Ni3Cs2S4 (P6_3/mmc, hexagonal), arsenic-for-sulfur substitution (As_{S}) (site 1 of 2), 1 in 16 by PBEsol (remark: doubtful) → substitutional energy 1.38 eV
ZnHgMg2Se4 (I-4, tetragonal) by HSE06 → formation energy from the elements -0.99 eV atom⁻¹